{"formula": "m-hafnium oxide", "case": "Ta dopant on a Hf site next to an In dopant on a Hf site (Ta_Hf–In_Hf), q = -1, S = 1/2, approximately C1 symmetry", "xc": "r²SCAN on HSE06 geometries", "total net spin on hafnium atoms [electrons]": 0.10, "total net spin on indium atoms [electrons]": 0.01, "total net spin on oxygen atoms [electrons]": 0.25, "total net spin on tantalum atoms [electrons]": 0.65}